electron-attachment-induced OH loss from gas-phase Sr(OH)$_2$ giving Sr(OH)⁻ by CCSD(T)//ωB97X-D3(BJ) (remark: not checked against measurements) -> reaction threshold energy from thermochemistry at 0 K 3.61 eV
ion-pair production in the gas phase (e + CClBrI → CClBr⁺ + I⁻ + e) by CCSD(T)//ωB97X-D3(BJ) (remark: not checked against measurements) -> reaction threshold energy from thermochemistry at 0 K 7.67 eV
gas-phase dissociative electron attachment e⁻ + 1,3,5-C6H3F3 → C6H3F2 (SMILES Fc1c[c]cc(F)c1) + F⁻, parent molecule: 1,3,5-trifluorobenzene by B2GP-PLYP-D3(BJ)//ωB97X-D3(BJ) (remark: not checked against measurements) -> reaction threshold energy from thermochemistry at 0 K 2.02 eV
the gas-phase dissociative electron attachment e⁻ + Te(vinyl) → Te⁻ + C2H3 by ωB97M-V//ωB97X-D3(BJ) (remark: not checked against measurements) -> reaction threshold energy from thermochemistry at 0 K 0.75 eV
gas-phase dissociative ionization e⁻ + ZnMe(SH) → ZnMe⁺ + SH + 2 e⁻ by B2GP-PLYP-D3(BJ)//ωB97X-D3(BJ) (remark: not checked against measurements) -> reaction threshold energy from thermochemistry at 0 K 10.88 eV
gas-phase dissociative ionization e⁻ + Si(NMe2)(OH) → Si(OH) + NMe2⁺ + 2 e⁻ by ωB97M-V//ωB97X-D3(BJ) (remark: not checked against measurements; a ground state's spin is unsure; the ion is taken intact, though it has a lower isomer) -> reaction threshold energy from thermochemistry at 0 K 12.86 eV
gas-phase dissociative ionization e⁻ + SiF2(NEtMe) → SiF2 + NEtMe⁺ (rearranged) + 2 e⁻ by CCSD(T)//ωB97X-D3(BJ) (remark: not checked against measurements) -> reaction threshold energy from thermochemistry at 0 K 7.25 eV
the gas-phase dissociative electron attachment e⁻ + GaH3(C2H4) → GaH3⁻ + C2H4 by CCSD(T)//ωB97X-D3(BJ) (remark: not checked against measurements) -> reaction threshold energy from thermochemistry at 0 K 0.03 eV